{"compound": "A15 Nb₃Al", "space_group": "Pm-3n", "system": "Hf dopant on a Nb site (HfNb), 1 in 24", "method": "PBEsol", "mean density of states in a window of roughly ±0.4 eV centred on EF [states/eV per atom]": 1.227}
{"compound": "S1 Se3 Ta2", "space_group": "P3m1", "method": "LDA", "mean density of states in a window of roughly ±0.4 eV centred on EF [states/eV per atom]": 0.492}
{"compound": "Li3Ag3Sn2", "space_group": "Pmm2", "system": "under -1% of biaxial strain in the (001) plane (on the ordered crystal's own axes)", "method": "LDA", "mean density of states in a window of roughly ±0.4 eV centred on EF [states/eV per atom]": 0.268}
{"compound": "MAX-phase Cr₂CGe", "method": "LAK", "mean density of states in a window of roughly ±0.4 eV centred on EF [states/eV per atom]": 0.867}
{"compound": "Al1 Co1 Cu1", "space_group": "F-43m", "system": "Zn dopant on an Al site (ZnAl), 12.5% Zn", "method": "r2SCAN", "remark": "doubtful: the cells may differ in a second way, such as a distortion that only some of them made, so their differences needn't come from the stated change", "mean density of states in a window of roughly ±0.4 eV centred on EF [states/eV per atom]": 0.556, "spin polarisation of the electronic states near the Fermi level [%]": -27.61, "net magnetic moment of the simulation cell (spin only) [μB]": 13.88, "maximum site-projected spin moment [μB]": 1.824}
{"compound": "N2 Ta1 Zr1", "space_group": "P-6m2", "system": "Hf dopant on a Zr site (HfZr), 1 in 9", "method": "r²SCAN+rVV10", "mean density of states in a window of roughly ±0.4 eV centred on EF [states/eV per atom]": 0.355}
{"compound": "FeCo2", "space_group": "P-3m1", "method": "PBE", "mean density of states in a window of roughly ±0.4 eV centred on EF [states/eV per atom]": 1.156, "spin polarisation of the electronic states near the Fermi level [%]": -43.04, "maximum site-projected spin moment [μB]": 2.339}
{"compound": "orthorhombic PtSi", "space_group": "Pnma", "system": "Sb substituting for Si, 25% Sb", "method": "PBE", "mean density of states in a window of roughly ±0.4 eV centred on EF [states/eV per atom]": 0.307}
{"compound": "Al3 Co1 Ti2", "space_group": "Pmm2", "system": "Ga dopant on an Al site (GaAl) (site 5 of 6), 16.7% Ga", "method": "LDA", "mean density of states in a window of roughly ±0.4 eV centred on EF [states/eV per atom]": 0.797, "spin polarisation of the electronic states near the Fermi level [%]": -2.56, "net magnetic moment of the simulation cell (spin only) [μB]": 1.369, "maximum site-projected spin moment [μB]": 0.938}
{"compound": "filled skutterudite LaFe₄P₁₂", "system": "neutral vacancy on the Fe sublattice (VFe), 34-atom cell", "method": "r2SCAN", "remark": "doubtful: the average over energy may be far from the value at the Fermi level itself, and can even change the other way", "mean density of states in a window of roughly ±0.4 eV centred on EF [states/eV per atom]": 0.209}
{"compound": "C1 Si9", "space_group": "I-4m2", "system": "Mg dopant on a Si site (MgSi) (site 1 of 5), 1 in 45", "method": "r2SCAN", "remark": "doubtful: the average over energy may be far from the value at the Fermi level itself, and can even change the other way", "mean density of states in a window of roughly ±0.4 eV centred on EF [states/eV per atom]": 0.064}
{"compound": "Ag1 C2 K1 Mo2", "space_group": "P-6m2", "system": "neutral antisite Ag on the C sublattice (AgC), 24-atom cell", "method": "LDA", "mean density of states in a window of roughly ±0.4 eV centred on EF [states/eV per atom]": 0.547}
{"compound": "MoReSe3S", "system": "sheet", "method": "PBE", "mean density of states in a window of roughly ±0.4 eV centred on EF [states/eV per atom]": 0.413, "ΔE_mix vs. isostructural 2D MoReS₄ and 2D MoReSe₄ [meV/atom]": 7.198}
{"compound": "RhCuAl2", "space_group": "P4/mmm", "system": "Fe substituting for Rh, 25% Fe", "method": "r2SCAN", "mean density of states in a window of roughly ±0.4 eV centred on EF [states/eV per atom]": 0.320, "spin polarisation of the electronic states near the Fermi level [%]": 0.08, "net magnetic moment of the simulation cell (spin only) [μB]": 0.727, "maximum site-projected spin moment [μB]": 1.283}
{"compound": "NiAs-type NiBi (11-20)", "system": "4.1 Å film", "method": "PBEsol", "mean density of states in a window of roughly ±0.4 eV centred on EF [states/eV per atom]": 0.525}
{"compound": "A15 Nb₃Ge", "space_group": "Pm-3n", "system": "As dopant on a Ge site (AsGe), 1 in 8", "method": "PBEsol", "remark": "doubtful: the average over energy may be far from the value at the Fermi level itself, and can even change the other way", "mean density of states in a window of roughly ±0.4 eV centred on EF [states/eV per atom]": 1.056}